PBEsol ΔSCF on r²SCAN+rVV10 geometries gives a surface Ir atom (bonded to 9 Ir, and to C of the adsorbate; level with the adsorbate-free surface's top heavy atom) beside the adsorbed product of the step C5H5* → C5H4* + H* (earlier: Cp is adsorbed alone) on clean Ir(111) surface (surface coverage 0.98 nm⁻²) (remark: its lab check passed, but had no case like this; the product may have lower forms) an Ir 4f7/2 core-level binding energy relative to EF (calibrated against one experimental peak) of 60.63 eV and a ΔEB(Ir 4f7/2) relative to the substrate line of -0.18 eV.